First-principles data

Formula; Space group; Method; net magnetization [Bohr magnetons per atom]
CaPb2F6; P-3m1; r2SCAN; 0.00